Formula, Space group, Method, Pd-site bond length averaged over the 12 nearest neighbours [Å]
Nb₈Ni₃Pd, C2/m, DFT-r2SCAN, 2.781